zinc-blende GaSb [F-43m], (110) surface, 13.0 Å film
functional: r2SCAN meta-GGA
electron affinity: 4.02 eV
measured: electron affinity 4.06 eV (single crystal, (110) face, photoelectric threshold minus gap)

ilmenite-type GeMgO3 [#148], (0001) surface, 18.6 Å thick film
functional: HSE06@PBE
electron affinity: 1.83 eV

cubic HfO4Si [#216], (110) surface, 11.7 Å thick film
functional: DFT-LDA
electron affinity: 5.02 eV

hafnium tin sulfide (HfSnS4), free-standing 2D crystal
functional: HSE06 hybrid DFT
electron affinity: 6.13 eV

InGaO3 [R-3], (0001) surface, 14.3 Å film
functional: DFT (PBE)
electron affinity: 4.50 eV

β-N4Si3, (0001) surface, 5.9 Å thick film
functional: DFT (PBEsol)
electron affinity: 3.98 eV
measured: N4Si3 (amorphous): electron affinity 2.1 eV

K2NaAlF6 [Fm-3m], (110) surface, 8.6 Å film
functional: r2SCAN+D3(BJ)-ATM
electron affinity: 1.59 eV

trigonal magnesium mercury zinc telluride (MgHgZnTe3) [#156], (11-20) surface, 11.2 Å thick film
functional: DFT (PBEsol)
electron affinity: 3.97 eV

indium nitride (InN), (11-20) surface, 3.5 Å thick film
functional: PBE+D4
electron affinity: 4.35 eV
measured: InN (P63mc): electron affinity 5.8 eV (approximate value)

trigonal GeSSe [#156], free-standing 2D crystal, 1 ML
functional: HSE06 hybrid DFT
remark: doubtful
electron affinity: 5.67 eV

orthorhombic gallium aluminum arsenide (Ga2AlAs3) [#44], (010) surface, 12.1 Å thick film
functional: DFT (PBEsol)
electron affinity: 4.26 eV

ScGaN2 [P3m1], (11-20) surface, 10.1 Å film
functional: PW91
electron affinity: 2.47 eV